ordered W0.25Mo0.75 [P2/m] (uniaxial [001] strain of -2.4%) was studied in SevenNet-l3i5 (machine-learned potential), where its V/N equals 16 Å³/atom.